formula, symmetry, system, theory, remark, result
single Ta adatom on monolayer h-BN under 1.5% of biaxial tension, -, -, r²SCAN+rVV10, this method missed its lab check on barriers; the search for paths was incomplete; a saddle lies slightly off the traced path; the program warned about an electronic state; assumes that the spin changes freely along the path; functionals disagree on its spin, hopping barrier along the easiest diffusion direction 0.180 eV
amorphous indium gallium zinc oxide with an atomic ratio of In:Ga:Zn = 1:4:1, -, "O atom (neighbours Ga at 1.83 Å (which has 4 O), Ga at 1.92 Å (4 O), Ga at 2.15 Å (5 O)), defect-free, melt-quenched sample 2, broadened by 1 eV, energy scale aligned to the experimental peak of ZnO", r²SCAN with a full core hole, such values missed their lab check; a learned potential made the glass, O K-edge XANES onset energy at σ = 0.25 Mb 532.45 eV; spectral centroid Ec of the oxygen K-edge absorption in the range 528 to 548 eV 538.47 eV; position of the 1st of 4 absorption peaks at the O K edge 534.3 eV; energy of the 2nd of 4 maxima in the oxygen K-edge X-ray absorption spectrum 536.1 eV; O K-edge photoabsorption peak location (no. 3 of 4) 539.7 eV; 4th peak energy in O K-XANES (of 4 peaks) 542.9 eV
rutile germanium(IV) oxide, "P42/mnm, No. 136", "interstitial He atom, at the energy minimum of the migration path", DFT (PBEsol), not checked against measurements, relaxation volume ΔV_rel of the 0 charge state 3.9 Å³
Ni_ad on free-standing puckered single-layer SnSe, -, -, hybrid DFT (HSE06), "the same atoms are lower as another defect; such sites, shapes and spins missed their lab check", "total spin magnetisation (q = +2) 0.0 Bohr magnetons; d(Ni–Se) to the nearest neighbour at q = +2 2.30 Å; vertical height of Ni above the outermost atomic layer of the monolayer, charge state +2 0.23 Å; Bader partial charge on the Ni atom, cell charge +2 0.13 e; total spin magnetisation (q = +1) 1 Bohr magnetons; d(Ni–Se) to the nearest neighbour at q = +1 2.35 Å"
clean Ru(0001) surface, -, "band of the symmetric C-H stretch of CH3 bonded to Pt (3 modes per cell) at the reacting site after the step Pt(MeCp)Me3 → C9H15Pt* + H* (Pt(MeCp)Me3 dissociates at a C-H bond of the ring's methyl), simulation cell of 1.0 nm²", r²SCAN+rVV10, such values missed their lab check in r2SCAN+rVV10; the product may have lower forms, intensity-weighted centroid of the harmonic frequencies 3008 cm⁻¹; Morse estimate of the anharmonic vibrational wave number 2878 cm⁻¹; harmonic vibrational frequency upon H-to-D isotopic substitution 2151 cm⁻¹
a-SiO2, -, "one NH3 molecule, at one cell's bottleneck, in a ring of 11 Si and 11 O atoms, centred 2.2 Å from the nearest atom of the undisturbed glass, closest contact H to O 2.10 Å, at the transition state", r²SCAN+rVV10, a learned potential made the glass; a lower path may be missing, total Bader charge of the molecule 0.02 e; maximum bond length in the molecule 1.017 Å; max. glass-atom displacement 0.33 Å; host strain energy 0.38 eV
bare w-ZnO(10-10), -, "surface Zn atom (bonded to 3 O, and to O of the adsorbate; level with the adsorbate-free surface's top heavy atom; one of 4 alike) beside the adsorbed product of the step Ti(OiPr)4 → Ti(OiPr)3* + OiPr*, 0.75 nm⁻² coverage", HSE06 ΔSCF on r²SCAN+rVV10 geometries, "its lab check passed, but had no case like this; the product may have lower forms", Zn 2p3/2 chemical shift referenced to the substrate's own Zn 2p3/2 line 0.18 eV
elementary step MoBr4(ads) + Si(ads) → MoBr3(ads) + SiBr(ads) on Si-terminated tetragonal MoSi2(112) at a precoverage of 16.9 Si nm⁻², -, A = 1.24 nm², rev-vdW-DF2, this method missed its lab check on clean surfaces' barriers; the surface itself rearranges; the layer rearranges into a lower form than its reference; an adsorbed state may be short-lived; the layer has a lower arrangement that the search missed, activation barrier with respect to the separately adsorbed reactants 0.39 eV
c-boron monophosphide, -, "La incorporated on the B sublattice, 1E20 defects/cm3, defect charge +1 e, 1 unpaired e⁻, La relaxed away from the ideal site, free-carrier scattering not included", HSE06 (partly with r²SCAN force constants) + T-matrix and Boltzmann transport, "the same calculation in r2SCAN missed its lab check on dopants that give free carriers; leaves out scattering by the defect's spin or reorientation; rough, as its electronic state depends on the k-points", average mass-only phonon-defect scattering rate at 1.5 THz 0.73 ns⁻¹; average mass-only phonon-defect scattering rate at 2 THz 2.9 ns⁻¹; average mass-only phonon-defect scattering rate at 3 THz 35 ns⁻¹; average mass-only phonon-defect scattering rate at 4 THz 540 ns⁻¹; average mass-only phonon-defect scattering rate at 6 THz 100 ns⁻¹; average mass-only phonon-defect scattering rate at 8 THz 74 ns⁻¹
gaseous Ru(CO)3(NCMe), -, name: (acetonitrile)tricarbonylruthenium, G0W0@ωB97X-D3(BJ)//ωB97X-D3(BJ), not checked against measurements, "IE of occupied level 1, numbered from the top with degenerate levels merged 7.2 eV; IE of occupied level 2, numbered from the top with degenerate levels merged 7.4 eV; IE of occupied level 3, numbered from the top with degenerate levels merged 8.0 eV; IE of occupied level 4, numbered from the top with degenerate levels merged 8.9 eV; IE of occupied level 5, numbered from the top with degenerate levels merged 13.5 eV; IE of occupied level 6, numbered from the top with degenerate levels merged 13.8 eV"
the reaction chd* → cyclo[CH2CHCHCHCHCH]* + H* on Mo(110) precovered with 10.7 O per nm², -, "1.12 nm² cell, chd: 1,3-cyclohexadiene", optB88-vdW//rev-vdW-DF2, "the same calculation in rev-vdW-DF2 missed its lab check on clean surfaces' barriers; the layer rearranges into a higher form than its reference, and a lower one may exist; the layer has a lower arrangement that the search missed", activation energy from the adsorbed reactant 0.40 eV
gas-phase dissociation InCl3(NHMe2) → InCl3 + HNMe2, -, -, CCSD(T)//ωB97X-D3(BJ), not checked against measurements, bond dissociation energy D_0 1.56 eV